Simulation summary

GGA-PBEsol predicts that Ti2RuFeO6 (R3) has a lattice constant a of 4.781 Å, a length of lattice vector c of 14.50 Å, a theoretical density of 6.052 g/cm^3, a mean NN distance of 1.934 Å, a min. Ti–1NN distance of 1.927 Å and a maximum first-shell bond length around titanium of 2.056 Å.
GGA-PBEsol predicts that a nanosheet of WAsBr (-0.5% biaxial strain in its plane) has a mean NN distance of 2.582 Å, a geometric thickness (center to center of the outermost atoms) of 3.952 Å, a min. W–1NN distance of 2.562 Å and a maximum first-shell bond length around tungsten of 3.081 Å.
r²SCAN gives Zn4TeSe3 (P-43m) a Poisson's ratio (Voigt–Reuss–Hill average) of 0.293, an aggregate compressional wave velocity VP of 4.294 km s⁻¹, a shear sound speed (polycrystalline) of 2.324 km s⁻¹ and a Debye temperature ΘD from the average sound velocity of 267.7 K.
LAK predicts that Pb3SnTi2O9 (P4/mmm) (remark: doubtful: it includes the strain energy of another functional's geometry) has a ΔEf of -2.3 eV/atom.
GGA-PBEsol gives Hg3SeTe2 (P3m1) (-2.4% uniaxial strain along [0001]) an avg. transverse strain εT of 0.723 %.
GGA-PBE gives Pt2CoNiSi8 (R3m) a volume per atom of 15 Å3/atom.
PBE+D3(BJ) gives SnGeS2Te2 (Pm) a D(E) averaged from about 0.2 eV below to about 0.2 eV above EF of 0.373 states/eV per atom.
SevenNet-0 (machine-learned potential) gives Ru3NiSi4 (Pm) (remark: without LO-TO splitting) a highest optical phonon frequency at Γ of 376 1/cm.
GGA-PBEsol gives TaW3 (Ama2) a ΔEf of 0.1 eV/atom.
GGA-PBEsol predicts that Be4CdS5 (I-4m2) has a hole effective mass mh* harmonically averaged over directions of 0.606 m_0.
MACE-MPA-0 (machine-learned potential) gives PbSi2Ge3 (Cm) a GH of 24.14 GPa and a Hill-averaged Young's modulus of 63.08 GPa.
SevenNet-0 (machine-learned potential) predicts that Zr6TiTe2 (P-62m) has a C44 of 26.54 GPa, a Poisson's ratio (Voigt–Reuss–Hill average) of 0.364, an aggregate compressional wave velocity VP of 4.151 km s⁻¹, a shear sound speed (polycrystalline) of 1.922 km s⁻¹ and a Debye temperature ΘD from the average sound velocity of 228.6 K.